Ca2IrO4 [P-62m] by HSE06 => calculated direct band gap 1.39 eV
Pd8GaTe2 [Immm] by r2SCAN => 5s orbital population per Te atom (occupied states) 1.7, Te 5s-band center vs. EF (occupied states) -12.88 eV, 5p orbital population per Te atom (occupied states) 4.0, Te 5p-band center vs. EF (occupied states) -5.17 eV
K2Pa2Te5 [Cmce] by r2SCAN+rVV10 => magnitude of the Pa spin magnetic moment with spin-orbit coupling 0.87 μB, total spin magnetization with SOC 1.86 μB per formula unit
AgTaS2 [P63/mmc] by r2SCAN => resistivity–mean free path product along the worst axis 107 ×10⁻¹⁶ Ω m²